Computed values

With hybrid DFT (HSE06), we obtain for a near-interface Si dangling bond (two O and one Ge back-bonds) at SiO2/Ge(001) (1.1 Å into the amorphous SiO2 from interface 2, total charge +1, reaction: Si-H → bare Si + H in a nearby bond) (remark: one path at one site in one model; a route with other bond changes is lower; more than one step, with one saddle converged; this method missed its lab check) an energy of the transition state relative to the neutral passivated site alone and a hole at the valence edge of Ge of 2.54 eV.